First-principles data

Cu₂KRbC₄ (P-4m2, #115), superlattice period 1 + 1 / r2SCAN / atomic volume: 23.6 Å³ per atom
Sc₂Se₃, ultrathin sheet, 180°-twisted bilayer with Se directly above non-interfacial Se / PET-MAD-S 1.6+D3(BJ) (machine-learned potential) / bilayer binding energy: 0.342 J/m²
In₂N (P6₃mc, #186) / PBEsol / ΔHf: 0.23 eV per atom
PbSnIn₄Zn₂Sr₂ (P4mm, #99), superlattice period 1 + 1 / HSE06 (remark: doubtful: it includes the strain energy of another functional's geometry) / ΔHf: -0.33 eV per atom
HgAsP (Pbcm, #57), superlattice period 2 + 2 / PET-MAD-S 1.6 (machine-learned potential) (remark: doubtful: it relaxed to a cell whose proportions differ from the given one's by over 8%) / ΔHf: 0.04 eV per atom
AuCsSe₂ (P4/mbm, #127) / PBEsol / hole effective mass (harmonic mean over directions): 0.947 m_0
ordered GaTe₀.₅Se₀.₅, ultrathin sheet / HSEsol (remark: doubtful) / EA: 3.56 eV
CdMgTeSe (P4/mmm, #123), superlattice period 3 + 3 / r2SCAN / D_calc: 5.748 g/cm3 / average nearest-neighbour interatomic distance: 2.790 angstrom / lattice parameter a: 4.118 angstrom / c lattice constant: 17.54 angstrom / avg. distance from Te to its 6 NNs: 2.985 angstrom / avg. distance from Se to its 6 NNs: 2.850 angstrom
InAlCu₂V₂ (P4mm, #99), superlattice period 1 + 1 / PBEsol / atomic volume: 14.1 Å³ per atom
Pd₂Ni₂Si (Cmmm, #65), superlattice period 1 + 1 / r2SCAN / reflectivity R(λ = 589 nm): 57.58 % / refractive index at 589 nm: 2.538 / k at 589 nm: 3.378 / refractive index at 193 nm: 1.280 / k at 193 nm: 1.730
NiPtAl4 (Pmmn), 2 + 2 superlattice / MACE-MPA-0 (machine-learned potential) / ΔHf: -0.67 eV per atom
BiSbTe₂Se₂ (Cm, #8), superlattice period 1 + 1 / MVS / electron band mass: 0.24 m_0
Ni2B (I4/mcm) / r2SCAN / lattice parameter a: 4.927 angstrom / c lattice constant: 4.214 angstrom / D_calc: 8.323 g/cm3 / average nearest-neighbour interatomic distance: 2.111 angstrom / avg. distance from Ni to its 15 NNs: 2.446 angstrom; vs experimental value: a = 4.99, c = 4.244 Å (CuAl2 type), density 7.9 g/cm³ (298 K)
TaSbRh₆ (P4/mmm, #123), superlattice period 1 + 1 / PBEsol / atomic volume: 14.6 Å³ per atom
FeAlAgCuS₄ (P2, #3), superlattice period 2 + 2 / PBEsol+DMFT (remark: not the ground state) / maximum long-time d-shell magnetic moment in the paramagnetic phase: 3.304 μ_B / largest equal-time local magnetic moment of any d shell: 3.400 μ_B
ordered Ba₀.₅Sr₀.₅O (P-6m2, #187), superlattice period 3 + 3 / PET-OMAD-S (machine-learned potential) / GH: 34.35 GPa / VRH Young's modulus: 89.97 GPa / ν_VRH: 0.310 / vL (polycrystal): 4.627 km/s / isotropic aggregate VS: 2.429 km/s / Debye temperature from elastic wave velocities: 306.8 K
VMoNi4 (Pmmm), 1 + 1 superlattice / optB86b-vdW / atomic volume: 11.7 Å³ per atom
Ru2Co2Cu2AlGa (P4mm), 1 + 1 superlattice / PBEsol+DMFT / computed energy band gap: 0.00 eV
CaLaCu2Si2Ge2 (Amm2), 1 + 1 superlattice / HSE06 / computed energy band gap: 0.00 eV
Co₂FeMnSi₂ (Pmc2₁, #26), superlattice period 1 + 1 / HSE06 / electronic DOS in a window of about ±0.4 eV centered on the Fermi energy: 0.204 states/eV per atom / spin polarization P close to the Fermi level: 33.77 % / largest single-site spin moment (m_max): 3.774 μ_B
AuCuRb₂C₄ (P4/mmm, #123), superlattice period 1 + 1 / PBEsol (remark: doubtful: differences from other cells or methods may come from unequal k-meshes, smearings or other settings) / reflectivity R(λ = 589 nm): 24.20 %
Ni₆SnMn (P4/mmm, #123), superlattice period 1 + 1 / PBEsol+DMFT / maximum long-time d-shell magnetic moment in the paramagnetic phase: 3.369 μ_B / largest equal-time local magnetic moment of any d shell: 3.569 μ_B
ZnAlAu (P4/nmm, #129), superlattice period 1 + 1 / LDA+SOC / computed energy band gap: 0.00 eV
NiGe₂ (Fm-3m, #225) / r2SCAN / ν_VRH: 0.366 / vL (polycrystal): 4.806 km/s / isotropic aggregate VS: 2.208 km/s / Debye temperature from elastic wave velocities: 298.6 K
CoMoWTi (Imm2, #44) / r2SCAN / total magnetic moment per atom: 0.39 μB/atom
IrAlTa₃Zr₃ (R3, #146), superlattice period 1 + 1 / MACE-MPA-0 (machine-learned potential) / atomic volume: 18.7 Å³ per atom
Li2LaBiSe4 (P2/m) / r2SCAN / ΔHf: -1.40 eV per atom
TiMg₂GeO₆ (C2/m, #12), superlattice period 1 + 1 / SevenNet-0 (machine-learned potential) / ΔHf: -2.47 eV per atom
Sb₂S₂Te, ultrathin sheet, parallel-stacked bilayer, S on top of Sb / HSE06+D3 / lattice parameter a: 3.996 angstrom / average nearest-neighbour interatomic distance: 2.754 angstrom / separation of the outermost nuclei along the surface normal: 16.79 angstrom / centre-to-centre interlayer spacing: 9.924 angstrom
PbCaP₂ (I-42d, #122) / rSCAN / ΔHf: -0.37 eV per atom
GaScYLaC (Pmmm, #47), superlattice period 1 + 1 / PBEsol / avg. distance from La to its 2 NNs: 2.539 angstrom
Gd2Ir3Rh3C2 (R-3m), 2 + 2 superlattice / PBEsol / total magnetic moment per atom: 1.40 μB/atom